When random substitution of aluminum by phosphorus in ruthenium monoaluminide in Pm-3m, cubic (6% of Al sites, equivalent to 2.8 per 100 total lattice sites) is calculated with r²SCAN on PBEsol geometries, the density of states at the Fermi level is 0.70 states/(eV atom).
We ran RPBE on rescaled r²SCAN geometries on a free-standing 1.73 nm thick (111) film of AuAl2 in Fm-3m (15 atomic layers, both faces Al-terminated and cut 0.87 Å above the next Au layer) and found that its density of states at the Fermi level is 0.432 states/(eV atom).
When randomly placed Ir atoms on Cu sites in CuAl2 in I4/mcm (11.9 per 100 lattice sites, or 36% of the Cu sites) is calculated with r²SCAN on PBEsol geometries, the density of states at the Fermi level is 0.37 states/(eV atom).
We ran RPBE on rescaled r²SCAN geometries on a free-standing 0.56 nm diameter [100] nanowire of Mo3Al in Pm-3n (8 atoms per repeat, as Al2Mo6) and found that its density of states at the Fermi level is 0.759 states/(eV atom).
We ran LDA on PBEsol geometries on random substitution of tantalum by bromine in tantalum metal in Im-3m, cubic (c = 6.0/100 per lattice site) and found that its density of states at the Fermi level is 1.1 states/(eV atom).
We ran RPBE on rescaled r²SCAN geometries on a free-standing (112) nanofilm (thickness 3.05 nm) of HfAl3 in I4/mmm, tetragonal (Al3Ti-type (D0₂₂), slab of 13 atomic layers) and found that its density of states at the Fermi level is 0.370 states/(eV atom).
We ran LDA on PBEsol geometries on random substitution of nickel by titanium in nickel monosilicide in Pnma, orthorhombic (24% of Ni sites, equivalent to 12.0 per 100 total lattice sites) (remark: the lattice partly rebuilt itself on relaxing; a cell changed shape, which a film might not allow) and found that its density of states at the Fermi level is 0.46 states/(eV atom).
We ran r²SCAN on PBEsol geometries on amorphous Ni48Al12N40 (melt-quenched, begun with parallel moments) (remark: some light atoms bonded to each other; partly a metal with trapped N2 molecules; its elements have begun to separate, so it may depend on the cell's size; not fully relaxed; this functional tends to overestimate metals' moments; a learned potential made the glass) and found that its density of states at the Fermi level is 0.46 states/(eV atom).
When a free-standing (110) nanofilm (thickness 1.13 nm) of cobalt disilicide in Fm-3m, cubic (6 atomic layers thick, top surface covered by an ordered nitrogen overlayer at 5 atoms nm⁻²) is calculated with RPBE on rescaled r²SCAN geometries, the Fermi-level DOS normalized per conductor atom is 0.492 states/(eV atom).
When randomly located lanthanum vacancy defects (V_La) in lanthanum disilicide in I41/amd, tetragonal (19% of La sites, equivalent to 6.2 per 100 total lattice sites) is calculated with PBEsol (remark: from only two cells), the density of states at the Fermi level is 0.43 states/(eV atom).
We ran PBEsol on rescaled r²SCAN geometries on a free-standing wire, 0.45 nm across and running along [110], of AlSc in Pm-3m, cubic (modeled as a periodic Al2Sc2 cell of 4 atoms) (remark: functionals differ widely on its moments) and found that its smeared DOS at EF (Fermi level inside the gap) is 0.103 states/(eV atom).
When a free-standing (0001) nanofilm (thickness 1.08 nm) of osmium in P63/mmc, hexagonal (5 atomic layers thick, top surface covered by an ordered oxygen overlayer at 7.7 atoms nm⁻²) is calculated with r2SCAN, the Fermi-level DOS normalized per conductor atom is 0.720 states/(eV atom).